Computed values

With HSE, we obtain for S substituting for Cl (12-fold site) in Ba2SrCl6 in P-62m (2.78% S) a cell parameter a of 8.058 Å, a unit-cell edge length c of 4.509 Å, an average distance from the dopant site to its 12 nearest neighbors of 3.410 Å and a relative variation of the volume per atom of 0.236 %.
With r²SCAN, we obtain for Nb5SiAs2 in C2/c a cell parameter a of 11.31 Å, a b lattice parameter of 10.08 Å and a unit-cell edge length c of 5.123 Å.